DFT results

GFN1-xTB (tight binding) gives Bi$_{3}$Te$_{2}$Se (space group P3m1) (remark: without LO-TO splitting) a highest optical phonon frequency at Γ of 198 cm^-1.
DFT (PBEsol) predicts that ordered Si$_{0.5}$Ge$_{0.5}$O$_{2}$ (space group I4$_{1}$md) (uniaxially strained by -2% along [001]) has an energy relative to the unstrained structure of 5.757 meV per atom and a uniaxial stress σ (positive in tension) of -10.85 GPa.
MACE-MPA-0 (machine-learned potential) predicts that V$_{2}$CO (space group R$\bar{3}$m) (biaxial ε$_{∥}$ = -1%, (0001) plane) has a V/N of 10.6 A^3/atom.
DFT (PBEsol) gives PdNiGe2 (space group P21/m) (-3% biaxial strain in the (010) plane) a density of states within about 0.2 eV of the Fermi energy of 0.329 states/eV per atom, an energy relative to the unstrained structure of 12.50 meV per atom and an average in-plane normal stress (+ tensile, − compressive) of -4.311 GPa.